DFT results

1. Si at the coincidence interface of Ir(111) with Si-terminated 3C-SiC(111), solute on the most compressed Ir site, one per 0.77 nm², 4:3 cell match, 30° rotation, SiC strain 1.9% and 1.9%: r2SCAN meta-GGA (remark: not checked against measurements; an idealized interface, with no sites tried inside the SiC) energy of the segregated solute minus that of the solute on a substitutional site in bulk Ir -0.08 eV
2. gas-phase dissociative ionization e⁻ + CoCp(CO)(NH3) → CoCp(NH3) + CO⁺ + 2 e⁻: B2GP-PLYP-D3(BJ)//ωB97X-D3(BJ) (remark: not checked against measurements; the double hybrid and the other functionals disagree; a ground state's spin is unsure; spin-contaminated) thermochemical threshold at 0 K 14.57 eV